HSE06 gives Ag4P2S7 in C2/c a theoretical minimum vertical gap between the valence and conduction bands of 2.95 eV and a theoretical fundamental gap including spin–orbit effects of 2.89 eV.
r2SCAN gives Cs3KO8Tc2 in C2/m a conduction-band effective mass along b of 3.5 m_0, an electron mass 11° off the a-axis of 3.6 m_0 and an electron m* at 11° relative to the a–b plane normal of 5.5 m_0.
r2SCAN gives Cu7K3RaS6 in C2/m an average QTAIM charge of K of 0.81 e, an average QTAIM charge of Ra of 1.52 e, an average QTAIM charge of Cu of 0.35 e and an average QTAIM charge of S of -1.06 e.
HSE06 predicts that cobalt ludwigite (BCo3O5) has a theoretical minimum vertical gap between the valence and conduction bands of 2.86 eV.